First-principles data

Task: estimate the GGA-PBEsol result for MnP-type nickel monosilicide(100) (space group Pnma) (7.6 Å film).
Answer: average DOS within approximately ±0.2 eV of the Fermi level 0.569 states/eV per atom